DFT results

* m-HfO2, Al(Hf)-Nb(Hf), charge +1, spin 1/2, about C1 symmetry, nucleus: O with 3 Hf at 2.03 to 2.16 Å, 2.94 Å from the atom with the most spin: r²SCAN on HSE06 geometries (remark: a lower, rearranged state exists) quadrupolar coupling constant χ of oxygen-17 -0.97 MHz, net unpaired spin inside the atomic Voronoi polyhedron 0.029 electrons
* monoclinic ZrO2, Ca(Zr)-Ti(Zr), charge -1, spin 1/2, about C1 symmetry, nucleus: O with 3 Zr at 2.16 to 2.20 Å and 1 O at 2.17 Å, with the most spin: r²SCAN on HSE06 geometries (remark: this charge is never the stable one) quadrupolar coupling constant χ of oxygen-17 -8.36 MHz, net unpaired spin inside the atomic Voronoi polyhedron 0.554 electrons
* α-Al2O3, N(O)-Cu(i), charge -1, spin 1/2, about C1 symmetry, nucleus: O with 4 Al at 1.85 to 2.08 Å, 2.08 Å from the atom with the most spin: PBEsol on HSE06 geometries (remark: this charge is never the stable one; the sign means little, as η is near 1) quadrupolar coupling constant χ of oxygen-17 2.10 MHz
* β-Ga2O3, Al(Ga)-Mg(Ga), charge +1, spin 1, on the Ga site with 6 O at a mean 2.00 Å and the Ga site with 6 O at a mean 2.00 Å, about C1 symmetry, nucleus: O with 1 Ga at 1.93 Å, 1 Al at 2.00 Å and 1 Mg at 2.16 Å, 3.23 Å from the atom with the most spin: r²SCAN on HSE06 geometries quadrupolar coupling constant χ of oxygen-17 -11.1 MHz, net unpaired spin inside the atomic Voronoi polyhedron 0.725 electrons
* MgO [Fm-3m], B on Mg's site next to Ti on Mg's site, charge 0, spin 3/2, about C1 symmetry, nucleus: O with 1 B at 1.54 Å and 5 Mg at 2.08 to 2.33 Å, 4.44 Å from the atom with the most spin: r²SCAN on HSE06 geometries (remark: a state with opposed spins is lower; the ground state is unsure) quadrupolar coupling constant χ of oxygen-17 -4.16 MHz, net unpaired spin inside the atomic Voronoi polyhedron 0.043 electrons